CrZrB$_{4}$ (space group Cmmm)
functional: r²SCAN
maximum spin moment within an atomic sphere: 1.30 Bohr magnetons

CoTi$_{6}$Ge$_{2}$ (space group P$\bar{6}$2m)
functional: r²SCAN
maximum spin moment within an atomic sphere: 0.48 Bohr magnetons

CrPt9Zn2 (space group P4/mmm)
functional: r²SCAN
maximum spin moment within an atomic sphere: 2.96 Bohr magnetons

CuPbKBr$_{5}$ (space group C2/c)
functional: r2SCAN+U+rVV10
maximum spin moment within an atomic sphere: 0.46 Bohr magnetons

Ga$_{2}$V$_{5}$Ge (space group I4/mcm)
functional: r²SCAN
maximum spin moment within an atomic sphere: 1.66 Bohr magnetons

AlMnRu$_{2}$ (space group P4/mmm)
functional: r²SCAN
maximum spin moment within an atomic sphere: 3.13 Bohr magnetons

Mn$_{6}$LaGe$_{6}$ (space group Amm2)
functional: r²SCAN
maximum spin moment within an atomic sphere: 3.54 Bohr magnetons

Mn4Al3 (space group C2/m)
functional: r²SCAN
maximum spin moment within an atomic sphere: 3.48 Bohr magnetons

Co$_{4}$NiAgS$_{8}$ (space group F$\bar{4}$3m)
functional: r²SCAN
maximum spin moment within an atomic sphere: 1.03 Bohr magnetons

Fe$_{3}$Nb$_{2}$Ge (space group R$\bar{3}$m)
functional: r²SCAN
maximum spin moment within an atomic sphere: 2.48 Bohr magnetons

CoNbGe (space group Pnma)
functional: r²SCAN
maximum spin moment within an atomic sphere: 0.55 Bohr magnetons

Fe$_{4}$Ca$_{3}$Si$_{4}$ (space group I$\bar{4}$3m)
functional: r²SCAN
maximum spin moment within an atomic sphere: 2.46 Bohr magnetons
energy of the lowest competing magnetic order relative to the lowest altermagnetic order: -46 meV per magnetic atom